DFT results

Li₁₃Cd₃ [Amm2, no. 38] was studied in DFT-r2SCAN, where its bandwidth of hyperbolic dispersion equals 0.00 eV and its average interband ε₂ between 800 and 2500 nm equals 25. Within DFT-r2SCAN, Ca2ZnF8 [P-1] is found to have a computed aV (lowest direct gap) of 2.88 eV, a d ln μ/d ln V of the magnetic moment μ of 0.07 and a K of 66.1 GPa.